Calculated properties

compound & symmetry & system & theory & remark & formation energy [eV] \\
\hline
Hf$_{3}$NbO$_{8}$ & I-42m & neutral vacant oxygen site (VO) (4-fold site), pure-element reservoirs, 24-atom supercell & SevenNet-0 (machine-learned potential) & - & 5.14 \\
Ge$_{4}$SnSiN$_{8}$ & R3m & neutral silicon-on-germanium antisite (SiGe) (6-fold site), pure-element reservoirs, 28-atom supercell & r2SCAN meta-GGA & doubtful: it includes the strain energy of another functional's geometry & -1.99 \\
Na$_{2}$ZnS$_{2}$ & Ibam & neutral zinc-on-sodium antisite (ZnNa), pure-element reservoirs, 30-atom supercell & r2SCAN meta-GGA & doubtful: it includes the strain energy of another functional's geometry & 3.10 \\
GeSi$_{5}$ & I-4m2 & neutral vacant silicon site (VSi) (site 1 of 3), supercell size: 30 atoms, chemical potential limit: Ge-rich & PET-MAD-S 1.6 (machine-learned potential) & - & 4.01 \\
GaAl$_{5}$Sb$_{6}$ & Cm & neutral vacant antimony site (VSb) (site 4 of 6), pure-element reservoirs, 36-atom supercell & DFT (PBEsol) & doubtful & 3.23 \\
W6MoN7 & Cm & neutral N vacancy (site 5 of 7), 42-atom cell, from the pure elements & r2SCAN meta-GGA & doubtful: it includes the strain energy of another functional's geometry & -0.29 \\
Mo$_{4}$SSe$_{7}$ & P3m1 & neutral vacant molybdenum site (VMo) (site 4 of 4), pure-element reservoirs, 36-atom supercell & LAK & doubtful: it includes the strain energy of another functional's geometry & 5.50 \\
CdZnSSe & Cm & neutral selenium-on-cadmium antisite (SeCd) (site 1 of 3), pure-element reservoirs, 36-atom supercell & PET-OMAD-S (machine-learned potential) & - & 2.80 \\